{"compound": "Ta", "space_group": "Im-3m", "system": "under a constant hydrostatic pressure of 4 GPa, in tension along [100], other stresses relaxed, stress and strain counted from the hydrostatic state", "method": "r2SCAN", "minimum eigenvalue of the acoustic tensor at 15% tensile strain [GPa]": 13.8}
{"compound": "C", "space_group": "Fd-3m", "system": "in uniaxial strain normal to (111), lateral lattice held", "method": "r2SCAN", "minimum eigenvalue of the acoustic tensor at 12% tensile strain [GPa]": 125.6}
{"compound": "MoSi2", "space_group": "I4/mmm", "system": "C11b structure, under a constant hydrostatic tension of 2 GPa, in tension along [100], other stresses relaxed, stress and strain counted from the hydrostatic state", "method": "r2SCAN", "remark": "past the first instability in r2SCAN", "minimum eigenvalue of the acoustic tensor at 15% tensile strain [GPa]": 67.9}
{"compound": "AsGa", "space_group": "F-43m", "system": "in compression along [110], other stresses relaxed", "method": "r2SCAN", "smallest eigenvalue ρv² of the acoustic tensor under 10% compressive strain [GPa]": 12.7, "smallest eigenvalue ρv² of the acoustic tensor under 14% compressive strain [GPa]": 1.7}
{"compound": "LiO3Ta", "space_group": "R3c", "system": "LiNbO3-type structure, in tension along [10-1-1], other stresses relaxed", "method": "r2SCAN", "minimum eigenvalue of the acoustic tensor at 7.5% tensile strain [GPa]": 18.7}
{"compound": "Si", "space_group": "Fd-3m", "system": "in uniaxial strain normal to (100), lateral lattice held", "method": "r2SCAN", "minimum eigenvalue of the acoustic tensor at 27% tensile strain [GPa]": 13.1}
{"compound": "Ir", "space_group": "Fm-3m", "system": "in tension along [210], other stresses relaxed", "method": "r2SCAN", "remark": "past the first instability in r2SCAN", "minimum eigenvalue of the acoustic tensor at 8.8% tensile strain [GPa]": 49.9}
{"compound": "AlN", "space_group": "P63mc", "system": "wurtzite structure, in uniaxial strain normal to (10-10), lateral lattice held", "method": "r2SCAN", "minimum eigenvalue of the acoustic tensor at 18% tensile strain [GPa]": 9.7}
{"compound": "AlRu", "space_group": "Pm-3m", "system": "in shear on (112) along [-1-11], other stresses relaxed", "method": "r2SCAN", "minimum eigenvalue of the acoustic tensor at 14% shear strain [GPa]": 72.6, "minimum eigenvalue of the acoustic tensor at 21% shear strain [GPa]": 42.8}
{"compound": "Ru", "space_group": "P63/mmc", "system": "in uniaxial strain normal to (11-20), lateral lattice held", "method": "r2SCAN", "minimum eigenvalue of the acoustic tensor at 9% tensile strain [GPa]": 92.0}
{"compound": "CSi", "space_group": "P63mc", "system": "4H polytype, in compression along [10-10], other stresses relaxed", "method": "r2SCAN", "smallest eigenvalue ρv² of the acoustic tensor under 16% compressive strain [GPa]": 38.8}
{"compound": "LiNbO3", "space_group": "R3c", "system": "LiNbO3-type structure, in uniaxial strain normal to (0001), lateral lattice held", "method": "r2SCAN", "remark": "past the first instability in r2SCAN", "minimum eigenvalue of the acoustic tensor at 12% tensile strain [GPa]": -13.3, "minimum eigenvalue of the acoustic tensor at 15% tensile strain [GPa]": -25.0}
{"compound": "Cu", "space_group": "Fm-3m", "system": "in biaxial tension in (110), equal strains in the plane, free along its normal", "method": "r2SCAN", "remark": "past the first instability in r2SCAN", "effective elastic constant of the slowest sound wave at a biaxial strain of 8% [GPa]": -1.9, "effective elastic constant of the slowest sound wave at a biaxial strain of 10% [GPa]": -6.4, "effective elastic constant of the slowest sound wave at a biaxial strain of 16% [GPa]": -15.6}
{"compound": "Rh", "space_group": "Fm-3m", "system": "under a constant hydrostatic tension of 2 GPa, in tension along [111], other stresses relaxed, stress and strain counted from the hydrostatic state", "method": "r2SCAN", "remark": "run without spin, though a magnetic state lies lower at the highest stress; past the first instability in r2SCAN", "minimum eigenvalue of the acoustic tensor at 10% tensile strain [GPa]": 47.4, "minimum eigenvalue of the acoustic tensor at 17.5% tensile strain [GPa]": 2.8}